DFT results

[GGA-PBEsol] PdPtS2 in P2/m, (100) surface, 9.2 Å film (remark: doubtful: the gap is so narrow that the bands may be crossed or inverted): computed Eg^dir = 0.374 eV
[GGA-PBEsol] Ga2AlPSb2 in P3m1, No. 156: density of electronic states g(E) within roughly 0.4 eV on either side of the Fermi level = 0.055 states/eV per atom
[r²SCAN] ruthenium nickel silicide (RuNiSi2) in Pmn21, No. 31, (100) slab, film thickness 9.0 Å: surface formation energy = 2.17 J/m2
[GGA-PBEsol] TiGe3O8 in C2/m, No. 12, nitrogen at the oxygen position (N_O) (site 2 of 3), 12.5% N-doped (remark: doubtful): maximum local spin moment = 0.310 μB